Calculated properties

Q: What does hybrid DFT (HSE06) give for Al vacancy in amorphous AlN (mean over sites) (remark: this method failed its lab check in oxides; a learned potential made the glass)?
A: The Anderson effective correlation energy U for the -2 charge state is 0.29 eV.